First-principles data

Calculations on the beryllium–vacancy complex (Be_In–V_P) in zincblende indium(III) phosphide [F-43m] (charge state 0, Cs symmetry) with HSE06 at r2SCAN's lattice yield a mean distance from Be to 3 P neighbours (for the defect's Be, 64-site cell, one k-point) of 2.172 Å.